Calculated properties

formula & space group & functional & result & measured \\
\hline
orthorhombic CsFeO2 & #19 & r2SCAN+U & density 4.91 g cm⁻³; signed distance to the hull of all other phases (positive above) -110 meV/atom & - \\
orthorhombic MnInMoO4 & #74 & r2SCAN+U & density 6.10 g cm⁻³; signed distance to the hull of all other phases (positive above) 45 meV/atom & - \\
orthorhombic Co3Bi & #53 & r2SCAN+rVV10 & density 9.39 g cm⁻³; signed distance to the hull of all other phases (positive above) 70 meV/atom; E_coh per atom 4.31 eV/atom; electronic density of states at the Fermi level N(EF) 0.56 per eV per atom & - \\
monoclinic Ga2O3 & #12 & r²SCAN & density 4.78 g cm⁻³; signed distance to the hull of all other phases (positive above) 205 meV/atom; E_coh per atom 4.72 eV/atom & Ga2O3 (alpha, R-3c): density = 6.44 g/cm³; Ga2O3 (β, monoclinic, C2/m): cohesive energy = 4.9031 eV per atom (0 K) \\